Simulation summary

Formula; Symmetry; System; Theory; Result
LaScIn2; P4/mmm; -; r²SCAN; "wavelength (dip in reflectance) 700 nm; reflectance (dip in reflectance) 57 %"
La4AmN5; I4, #79; -; r²SCAN; "plasma frequency 0.63 eV; rms Fermi velocity 1.73 ×10⁵ m/s; resistivity times mean free path 273 ×10⁻¹⁶ Ω m²; lowest plasma frequency 0.57 eV; highest plasma frequency 0.66 eV; resistivity times mean free path along best axis 204 ×10⁻¹⁶ Ω m²"
CuAu3Al2; Imma, #74; -; r²SCAN; "mean Bader charge (Cu) 0.32 e; mean Bader charge (Au) -1.38 e; mean Bader charge (Al) 1.91 e"
Ti5Fe4Sb4; R3m, #160; -; r²SCAN; states at the Fermi level 0.39 per eV per atom
Zr5PdBi3; P6_3/mcm, #193; -; r²SCAN; "colour CIELAB (L*) 74; colour CIELAB (a*) 2; colour CIELAB (b*) 3; colour CIELAB (C*) 3"
Ca2LaSbO6; R-3, #148; -; r²SCAN; mean electron effective mass 0.58 electron masses
Ba5Fe3F19; I4/m, #87; -; r2SCAN+U; calculated least direct gap 3.39 eV
Cs2K3CuSb2; R-3m, #166; antimony-121 Mössbauer spectra; r2SCAN+rVV10; "isomer shift against InSb (Sb) 1.19 mm/s; quadrupole coupling (Sb) -1.04 mm/s; field gradient Vzz (Sb) 2.36 ×10²¹ V/m²; field gradient's asymmetry (Sb) 0.00"
Zr6RhN; P-1, #2; -; r²SCAN; "interband ε2 (0.5 eV) 67; interband ε2 (0.75 eV) 49; interband ε2 (1 eV) 37; interband ε2 (1.25 eV) 32; interband ε2 (1.5 eV) 29; interband ε2 (2 eV) 23"
PuSb4O12; Im-3, #204; -; r2SCAN+U; formation energy -1.9 eV per atom
Nb12Au3Al; Pmmm, #47; -; r²SCAN; "unscreened plasma energy of free electrons 2.47 eV; least unscreened plasma energy over polarisations 2.05 eV; lowest plasmon 18.09 eV; plasmonic quality −ε1/ε2 at 633 nm 0.26; sunlight absorbed by an opaque piece 33 %; daylight through a 10 nm film 15 %"
Ni4IrPd; P4/mmm, #123; -; r²SCAN; "states at the Fermi level per eV per atom of its element (Ni 3d) 1.49; states at the Fermi level per eV per atom of its element (Ir 5d) 1.12; states at the Fermi level per eV per atom of its element (Pd 4d) 0.76"